Simulation summary

- Pt2NbSSe5 (space group P3m1, trigonal): rev-vdW-DF2 volume 21.2 A^3/atom
- Tl2SCl4Br2 (space group I4/mmm, tetragonal): DFT (r2SCAN) volume 27.4 A^3/atom
- BiNSe2F6 (space group Cmmm, orthorhombic): HLE17 (remark: doubtful) electron effective mass m* 4.14 mₑ
- gadolinium ditelluride (space group P4/nmm, tetragonal), +2% uniaxial strain parallel to [001]: PBEsol+SOC largest on-site spin moment 6.660 μB, largest absolute orbital contribution to an atom's magnetic moment 0.202 μB
- Ca3AsBrCl2 (space group P4/mmm), on the lattice of Ca3PBrCl2: PET-MAD-S 1.6+D3(BJ) (machine-learned potential) bulk modulus K 45 GPa
- carbon disulfide (space group Pnma, orthorhombic): DD-RSH-CAM calculated energy band gap 5.90 eV
- Ti2SnSi3C6 (space group P1): DFT-PBEsol density of states N(E) averaged over approximately E_F ± 0.4 eV 0.264 states/eV per atom
- CuLiPb2S2F2 (space group P-4m2, tetragonal), under biaxial strain of -3.6% in the (001) plane: hybrid DFT (HSE06) volume 16.8 A^3/atom
- GaInAg2SeTe3 (space group P1, triclinic), P1 ordered phase, 50% dissimilar pairs: MACE-MPA-0 (machine-learned potential) E_form -0.32 eV atom⁻¹
- C2Cl6Se (space group P21/m, monoclinic), under 3 GPa pressure: PET-OMat-S+D3(BJ) (machine-learned potential) volume 21.4 A^3/atom
- Mg2CdZr (space group P4/mmm, tetragonal): HSE12+SOC volume 21.3 A^3/atom
- TiAg3F7 (space group R3m, rhombohedral): BEEF-vdW calculated energy band gap 1.78 eV
- Cr2Y2Si3 (space group C2/m, monoclinic): DFT-PBEsol volume 18.5 A^3/atom
- CaInI3 (space group R3m): rVV10 volume 46.3 A^3/atom
- Ca2B2SiO7 (space group P-421m): GW (G0W0 from PBEsol) calculated energy band gap 8.29 eV
- HgZn2Co3Zr3 (space group Amm2, orthorhombic), Amm2 ordered phase, 33% dissimilar pairs: DFT (r2SCAN) unit-cell edge length a 3.339 Å, b lattice parameter 12.33 Å, lattice parameter c 7.012 Å, theoretical density 8.995 g cm⁻³, average nearest-neighbor distance 2.542 Å